Calculated properties

At the HSE06+D3(BJ) level, SeS$_{2}$ (P$\bar{3}$m1) (remark: doubtful: it includes the strain energy of another functional's geometry) shows an energy relative to the R$\bar{3}$m phase of -5.09 meV/atom.
At the DSH level, RbHg$_{2}$ScTe$_{4}$ (I222) shows a calculated minimum vertical band gap of 2.694 eV.
At the TM level, Pb$_{2}$RuTaO$_{6}$ (P4/mmm) (at a pressure of 10 GPa) shows a density of electronic states g(E) within roughly 0.2 eV on either side of the Fermi level of 0.243 states/eV per atom, a spin polarization ratio near the Fermi energy of -67.32 % and a max. atomic spin moment m$_{s}$ of 0.747 μ_B.
According to PBEsol, Nb2AuAl3 (R-3m) has a Voigt–Reuss–Hill shear modulus of 111.0 GPa, a modulus of elasticity (Hill average) of 272.1 GPa, a c$_{11}$ of 301.1 GPa, a c$_{12}$ of 79.37 GPa, a c$_{13}$ of 96.19 GPa and a c$_{33}$ of 348.5 GPa.